Calculations on SrLaAgTe₂Se [No. 63] with r2SCAN+rVV10 yield a distance to the next valence band of 0.03 eV. With r2SCAN+rVV10, we obtain for C16H14I2N2 [P21/c] a distance to the next valence band of 0.00 eV. Calculations on ErYCl₃ [No. 12] with r2SCAN+rVV10 yield a distance to the next valence band of 0.24 eV. With r2SCAN, we obtain for Ba₂HfOS₃ [No. 71] a distance to the next valence band of 0.05 eV. With r2SCAN, we obtain for Sn(SO4)2 [P21/c] a distance to the next valence band of 0.00 eV. Calculations on Sr4BiAsO [I4mm] with r2SCAN+rVV10 yield a distance to the next valence band of 0.00 eV. With r2SCAN, we obtain for Y₃BS₆ [No. 36] a distance to the next valence band of 0.00 eV. Calculations on NaLiGe₄O₉ [No. 29] with r2SCAN yield a distance to the next valence band of 0.00 eV.